At the r²SCAN+SOC level, a Pt2AgZn2(100) slab in P4/mbm, no. 127 (7.3-Å-thick slab) (remark: doubtful: the k-mesh, or the interpolation on it, may be too coarse) shows a work function of 4.75 eV. According to rigid-ion Morse (force field), ordered MgZr0.25Ti0.75O3 in P-1, no. 2 has an elastic Debye temperature of 749.3 K. At the optB86b-vdW level, a (10-11) surface slab of Ti3In2 (~8 Å thick ({411} of the parent cubic lattice), outermost In replaced by Tl) shows a work function of 4.30 eV. At the PBEsol+D3(BJ) level, ordered In0.5Ga0.5P0.5Sb0.5 in P3m1, no. 156 shows a theoretical band gap of 0.00 eV. At the PBEsol level, a neutral Si-on-N antisite (next to 2 Si) in SnGeSi4N8 in I-4 (28-atom cell) shows a net spin moment of the cell of 0.969 μB and a largest spin moment on one atom of 0.165 μB. According to HSE06, a Cr2Pd2C(10-11) slab in R-3m, no. 166 (4.8-Å-thick slab) (remark: doubtful) has a work function of 4.42 eV. At the rev-vdW-DF2 level, ordered Pd5SnTe0.5Se1.5 in Amm2, no. 38 shows a volume of 18.6 Å³ per atom. According to PBEsol, a (100) surface slab of BaSr8Ca4 (slab thickness of about 7 Å, indexed in the ordered cell, Ca atoms nearest the surface replaced with Na) has a work function of 2.59 eV. At the r²SCAN+D3(BJ) level, a neutral sulfur-on-selenium antisite (SSe) (site 2 of 8) in TiSn4S2Se8 in P3m1, no. 156 (supercell of 60 atoms) (remark: doubtful: the cells may differ in a second way, such as a distortion that only some of them made, so their differences needn't come from the stated change) shows a largest shift of a host atom of 0.141 Å. According to rMS-RPBEl, a Pt7Cu4(010) slab in P-1, no. 2 (13.8-Å-thick slab) has a work function of 5.00 eV. At the LDA level, a Sc3Pt2Al(100) slab in Immm, no. 71 (7.1-Å-thick slab) shows a theoretical band gap of 0.00 eV. According to r2SCAN, a Cu3Ge(311) slab in Pm-3m, no. 221 (5.5-Å-thick slab) has a density of states within about 0.2 eV of the Fermi level of 0.305 states/eV per atom. At the PBEsol level, a Cu2HgSiS4(100) slab in I-42m, no. 121 (5.4-Å-thick slab) shows a surface energy of 0.65 J/m². According to r2SCAN, a neutral indium-on-bismuth antisite (InBi) in MgInBi in Pnma, no. 62 (supercell of 24 atoms) has a mean outward shift of the defect site's first shell of neighbours of -0.125 Å and a largest shift of a host atom of 0.288 Å. According to r2SCAN, the (001) surface of Fe2Pd6Cu in Fmmm (11.6 Å film) has a surface energy of 1.82 J/m². According to PBEsol, a NiPtBi2(11-20) slab in P-3m1, no. 164 (4.3-Å-thick slab) (remark: doubtful) has a work function of 3.78 eV. According to r2SCAN, ScAu8Ag2 in C2/m has a lattice constant a of 14.97 Å, a lattice constant b of 4.105 Å, a lattice constant c of 6.546 Å, a density of 15.73 g/cm³, a mean distance to the nearest neighbour of 2.889 Å and a β of the conventional cell of 105.4 °. At the HISS level, a La2Rh2Zn(001) slab in C2/c, no. 15 (11.5-Å-thick slab) shows a work function of 3.29 eV. At the LDA level, the (110) surface of La3Cu in P4/mmm (7.7 Å film) (remark: doubtful) shows a density of states within about 0.2 eV of the Fermi level of 1.540 states/eV per atom. At the MN15-L level, iodine incorporated on the selenium sublattice (ISe) in Sc2Se in P-3m1, no. 164 (substituted fraction x = 1/9) shows a density of states within about 0.4 eV of the Fermi level of 1.024 states/eV per atom. At the r²SCAN+D3(BJ) level, an isolated sheet of VTe5 in Cmcm, no. 63 (2-layer slab) shows a cleavage energy of 0.32 J/m². According to HISS, a Ba2AuN(11-20) slab in R3m, no. 160 (6.0-Å-thick slab) has an ionization potential of 2.85 eV. According to PBEsol, Cu2GeSe3 in P31m, no. 157 has a density of states within about 0.4 eV of the Fermi level of 0.462 states/eV per atom. At the HISS level, SrMg2Pt in R3m, no. 160 shows a density of states within about 0.2 eV of the Fermi level of 0.459 states/eV per atom and a mean Fermi velocity of 7.349 10⁵ m/s.